{"formula": "interstitial F at the Si-terminated NiSi2(111)–Ta-terminated WC-type TaN(0001) coincidence boundary", "case": "solute coverage 1 atom per 0.88 nm², 7:12 coincidence cell, 10.9° rotation, TaN strained -1% and -1%", "xc": "r²SCAN", "remark": "not checked against measurements; an idealized interface, with no sites tried inside the TaN", "segregation energy from an interstitial site in bulk NiSi2 (negative if bound) (most stable site) [eV]": -1.90}